DFT results

compound	symmetry	method	vibrational free energy at 50 K [meV per atom]	vibrational free energy at 100 K [meV per atom]	vibrational free energy at 200 K [meV per atom]	vibrational free energy at 298 K [meV per atom]	vibrational free energy at 600 K [meV per atom]	vibrational free energy at 1000 K [meV per atom]
HgZn3Te4	Pmn21	r²SCAN+rVV10	20	13	-16	-56	-223	-504